Simulation summary

compound	space group	method	result	measured
orthorhombic CaVO3	Pnma	r²SCAN+U	B/G 1.85; longitudinal speed of sound 8.63 km s⁻¹; transverse acoustic velocity 4.83 km s⁻¹; average speed of sound 5.38 km s⁻¹; Debye characteristic temperature 725 K; minimum lattice thermal conductivity 2.1 W m-1 K-1	Debye temperature = 368 K
Pt2Cu3Zn4	C2/m	r²SCAN	reflectivity for light of wavelength 450 nm 51 %; reflectivity for light of wavelength 550 nm 66 %; reflectivity for light of wavelength 633 nm 78 %; reflectivity for light of wavelength 650 nm 79 %	-
triclinic CuV6O15	P1	r²SCAN+U	second-order elastic constant C24 19.6 GPa; second-order elastic constant C25 -4.7 GPa; second-order elastic constant C26 6.4 GPa; second-order elastic constant C34 -3.7 GPa; second-order elastic constant C35 -2.0 GPa; second-order elastic constant C36 3.4 GPa	-
Ba2YCr3O7	Pmmm	r²SCAN+U	largest on-site spin moment (sphere-integrated) 2.81 Bohr magnetons	-
monoclinic Li2AgTcCl8	C2/m	HSE	calculated band gap 1.4 eV	-
tetragonal SrPdZnSi2	I-4m2	r²SCAN	reflectivity for light of wavelength 450 nm 42 %; reflectivity for light of wavelength 550 nm 41 %; reflectivity for light of wavelength 633 nm 35 %; reflectivity for light of wavelength 650 nm 35 %	-
tetrarooseveltite (BiAsO4)	-	r²SCAN	B/G 3.33; longitudinal speed of sound 5.13 km s⁻¹; transverse acoustic velocity 2.38 km s⁻¹; average speed of sound 2.68 km s⁻¹; Debye characteristic temperature 342 K; minimum lattice thermal conductivity 1.0 W m-1 K-1	-
orthorhombic HfTi4N6	Cmcm	r²SCAN	plasma energy ħω_p 3.14 eV; Fermi velocity v_F (rms) 3.33 ×10⁵ m/s; ρ_0λ product 18.3 ×10⁻¹⁶ Ω m²; min. plasma freq. 1.61 eV; maximum plasma frequency 4.22 eV; ρλ along the most favorable axis 11.4 ×10⁻¹⁶ Ω m²	-